Simulation summary

A pair of boron and carbon interstitials in ruthenium (P63/mmc, No. 194) (96-site cell, pair separation 4.28 Å, no common host neighbours, B with 6 and C with 6 Ru neighbours) was studied in DFT (r2SCAN) (remark: not checked against measurements; may not be converged with the cell's size), where its binding energy of the complex (positive if association is favoured) equals 0.042 eV.
Within r²SCAN on HSE06 geometries, nitrogen incorporated on the oxygen sublattice paired with an interstitial hydrogen atom in hafnium oxide (Pca21, No. 29) (charge +1, spin 1/2, on the O site with 3 Hf at a mean 2.10 Å, about C1 symmetry, nucleus: O with 3 Hf at 2.08 to 2.18 Å, 1 H at 2.31 Å and 1 N at 2.37 Å, 2.37 Å from the atom with the most spin) (remark: this charge is never the stable one; the electron may be partly the host's own) is found to have a CQ(¹⁷O) of -2.14 MHz and a site spin magnetisation (Voronoi-cell integration) of 0.220 electrons.
Ruthenium incorporated on the barium sublattice in rhombohedral barium titanate (under the most favourable growth conditions for the dopant, Δμ_Ru = 0 eV and Δμ_Ba = -5.1 eV relative to the elemental phases) was studied in r²SCAN with HSE06 band edges (remark: not checked against measurements), where its defect formation energy E^f for a mid-gap Fermi level equals 2.31 eV.
A surface Mo atom (bonded to 10 Mo, and to N and Al of the adsorbate; 0.1 Å above the adsorbate-free surface's top heavy atom; one of 3 alike) beside intact adsorbed Al(NMe2)3 on clean Mo(110) surface (coverage = 0.89/nm2) was studied in r²SCAN ΔSCF on r²SCAN+rVV10 geometries (remark: its lab check passed, but had no case like this), where its Mo 3d5/2 core-level binding energy relative to EF (calibrated against one experimental peak) equals 227.81 eV, its Mo 3d5/2 relative binding energy (substrate line set to zero) equals -0.09 eV, its Mo 3d5/2 XPS shift due to initial-state effects, measured from the substrate's own peak equals 0.04 eV and its Mo 3d5/2 final-state shift vs. the substrate line equals -0.13 eV.
A Ga atom (in C12H31GaN3; bonded to 3 N, and to O of the surface) of reacted Ga(NEt2)3 (turned into C12H31GaN3 (with H from the slab, on O)) on α-cristobalite SiO2(101) surface with 4.9 single silanol groups per nm² (coverage = 0.61/nm2) was studied in HSE06 ΔSCF on r²SCAN+rVV10 geometries (remark: not checked against measurements; other products may be lower), where its core-level Ga 2p3/2 binding-energy shift (relative to Ga bonded to 3 N in gaseous Ga(NEt2)3) equals 0.51 eV.
Within r²SCAN+rVV10//rev-vdW-DF2, SiHCl3* → SiHCl2* + Cl* on tetragonal WSi2(112), Si-terminated, 9.6 CO nm⁻² precoverage (surface cell area 1.24 nm²) (remark: the same calculation in rev-vdW-DF2 missed its lab check on clean surfaces' barriers; the layer has a lower arrangement that the search missed; the surface itself rearranges; counts from the reactant's rearranged layer; the top may be too high, as its layer is in a higher form than the reactant's; the search may have missed a lower arrangement of the layer; may include a further rebuilding of the surface; the layer is metastable) is found to have a transition-state energy referenced to the vapor-phase reactant of 0.81 eV.
(Sc, F) co-substituted perovskite BaTiO3 (1 Sc on Ti sites and 1 F on O sites per 8 formula units) (most stable ordering identified (Cm), optimized at zero stress) was studied in r²SCAN+rVV10 (remark: not checked against measurements), where its O contribution to the valence band maximum equals 0.99, its fractional contribution of titanium to the conduction band edge equals 0.89 and its fractional contribution of oxygen to the conduction band edge equals 0.09.
Within DFT (r2SCAN), scandium diffusion by exchange with a vacancy in Ta2AlC (P63/mmc, No. 194) (from substitutional Sc on the Al sublattice plus an Al vacancy, the most stable pair having Sc on an Ta site) (remark: this method missed its lab check; diffusion in real samples may be far faster) is found to have an activation energy of diffusion with equilibrium vacancies, referenced to bulk Al of 4.07 eV.
Within G0W0@ωB97X-D3(BJ)//ωB97X-D3(BJ), gaseous RuCl (name: ruthenium monochloride) (remark: not checked against measurements) is found to have an ionisation energy of occupied level 7, counted from the highest, degenerate levels grouped of 12.4 eV and an ionisation energy of occupied level 8, counted from the highest, degenerate levels grouped of 23.0 eV.
Within r²SCAN+rVV10, the band of the twist of SiH2 bonded to two Si (one mode per cell) at the reacting site before the step Cl* + H* → HCl(g) (with one atom from each of two neighbouring top atoms that aren't dimerised (SiH-Cl and SiH-H); each site atom also has an outer H) on otherwise H-covered Si(001)-2×1 (2.4 nm² cell) (remark: not checked against measurements) is found to have an IIR per cell (E ⊥ surface) of 0.0 km/mol.
Within optB88-vdW//rev-vdW-DF2, the elementary step Si2H6(ads) + I(ads) → SiH3SiH2(ads) + HI(ads) on Si-terminated NbSi2(10-12) at a precoverage of 5.2 I nm⁻² (surface cell area 1.53 nm²) (remark: the same calculation in rev-vdW-DF2 missed its lab check on clean surfaces' barriers; the layer rearranges into a higher form than its reference, and a lower one may exist; the barrier may be too high, as the path starts above the reactants' lowest state) is found to have a reverse reaction barrier with respect to separately adsorbed products of 2.91 eV.
A Zn atom (bonded to 5 O; 3.61 Å from the defect) at an O vacancy holding one H (charge +1; as H on metal; the missing O was bonded to 1 Ga and 2 Zn; nearest metals Ga at 1.7 Å, Zn at 1.9 Å, Zn at 3.3 Å, Zn at 3.3 Å and Ga at 3.3 Å) in a-Ga-Zn-O (cation ratio Ga:Zn = 1:2) was studied in LAK on r²SCAN geometries (remark: such values missed their lab check; a learned potential made the glass), where its ⁶⁷Zn quadrupole coupling C_Q (eQV_zz/h) equals 10.8 MHz.
molybdenum disilicide (P6222, No. 180) (in the C40 form) was studied in DFT (PBEsol) (remark: treated as a metal, though r2SCAN gives it a small gap), where its lattice constant a equals 4.576 Å and its c lattice constant equals 6.570 Å.
Ti(CH3)Cl3* → Ti(CH2)Cl3* + H* on the Al-terminated Al3Ti(110) surface with 7.1 CH3/nm² preadsorbed (surface cell area 1.4 nm²) was studied in rev-vdW-DF2 (remark: the layer has a lower arrangement that the search missed; the layer rearranges into a higher form than its reference, and a lower one may exist; the search may have missed a lower arrangement of the layer; the layer is metastable; a lower path may have been missed), where its transition-state C–H bond length for the bond being broken equals 1.57 Å, its imaginary frequency of the transition state (magnitude, rigid slab) equals 906 1/cm and its zero-point energy correction to the forward activation energy equals -0.18 eV.
Within ωB97X-D3(BJ), the activated complex in the gas-phase protolytic reaction between MoF5 and H2O2 that yields Mo(OOH)F4 and HF (doublet reaction channel) is found to have a magnitude of ν_imag of 726 1/cm, a sum of Hirshfeld charges on the atoms of the first reactant of -0.04 e and a net spin population (α − β) on the first reactant moiety of 0.98.
Carbon incorporated on the oxygen sublattice in beta-gallium oxide (O site of threefold coordination with two tetrahedrally coordinated Ga neighbors, -1 charge state, 1 unpaired e⁻, without free-carrier scattering, defect density 1×10^20 cm^-3) was studied in r²SCAN + T-matrix and Boltzmann transport (remark: this method missed its lab check on dopants that give free carriers; leaves out scattering by the defect's spin or reorientation), where its mean phonon-defect scattering rate at 1.5 THz (mass perturbation only) equals 0.0012 ns⁻¹, its mean phonon-defect scattering rate at 2 THz (mass perturbation only) equals 0.0041 ns⁻¹, its mean phonon-defect scattering rate at 3 THz (mass perturbation only) equals 0.019 ns⁻¹, its mean phonon-defect scattering rate at 4 THz (mass perturbation only) equals 0.074 ns⁻¹ and its mean phonon-defect scattering rate at 6 THz (mass perturbation only) equals 2.5 ns⁻¹.
A Zn atom (bonded to 4 O at 1.95 to 2.13 Å) in a-InGaZnO4 (cooling rate 3 K/ps) (melt-quench model no. 6, without defects) was studied in r²SCAN with semicore states (remark: such values missed their lab check; a learned potential made the glass), where its ⁶⁷Zn quadrupole coupling C_Q (eQV_zz/h) equals -19.6 MHz.
amorphous indium silicon zinc oxide (In:Si:Zn = 3:1:2 in atomic ratio) with interstitial hydrogen (145-atom model no. 4, EF = E_CBM, chemical potential from ½H2) was studied in DFT (r2SCAN) (remark: a learned potential made the glass; not checked against measurements), where its formation energy at the most stable site in charge state +1 equals -1.07 eV and its formation energy E_f at the most favorable site for charge -1, with the -1 state restricted to the hydride equals 0.59 eV.
Within r²SCAN+rVV10//rev-vdW-DF2, SiHCl3 adsorbed on Co/Si-terminated CoSi(100) precovered with 4.3 PF3 per nm² (1.17 nm² cell) (remark: the same calculation in rev-vdW-DF2 missed its lab check on clean surfaces; an adsorbed state may be short-lived; the slab's lower magnetic state isn't used) is found to have an adsorption energy E_ads (negative = bound) of -0.77 eV.
Within PBE0-D3(BJ)/SMD//B3LYP-D4, the splitting of the silicon model compound Si(OH)3-SiH2F at the Si-Si bond by the HF2⁻ anion in water (associative attack at 1 molar etchant, with 3 more water molecules included explicitly) (remark: this method missed its lab check) is found to have a ΔGPC relative to isolated reactants (T = 25 °C) of -100.2 kJ/mol.
Within RPBE//r²SCAN+rVV10, the reaction Ga* + 3 F* + HCOOH(g) → Ga vacancy + GaF2(HCOO)(g) + HF(g) at a top Ga atom (originally bonded to 5 F) on amorphous-phase GaF3 (1.39 nm² surface cell) (remark: r2SCAN+rVV10 missed its lab check on which materials etch; one site of one small amorphous model) is found to have an overall energy of reaction per atom etched of 1.43 eV.
Within RPBE//rev-vdW-DF2, the reaction Zr(CH3O)(MeCp)2(CH3)* → Zr(MeCp)2(CH3)* + CH3O* on Al-terminated D023-ZrAl3(110) (remark: the barrier may be too low, as DFT didn't follow the whole path; the reactant is unbound in this method, so this means little) is found to have a reaction barrier measured from the adsorbed reactant of 0.73 eV.
Intact adsorbed AlMe2(OiPr) on bare NiSi (010) substrate (Pnma axes, b < a, c) (coverage = 0.44/nm2) was studied in r²SCAN on r²SCAN+rVV10 geometries (remark: the thin slab distorts; the surface is metastable, as it has a lower form; at best metastable, as a reacted form is lower), where its work function Φ of the adsorbate/substrate system equals 4.29 eV.
atomic N adsorbed on a free monolayer of MoSe2 (coverage 0.66 per nm²) was studied in HSE06-D3//r²SCAN+rVV10 (remark: not checked against measurements; at best metastable, as a reacted form is lower in r2SCAN+rVV10), where its adsorption energy (negative if bound) equals -1.81 eV and its adsorption energy referenced to half a gas-phase N2 molecule equals 3.09 eV.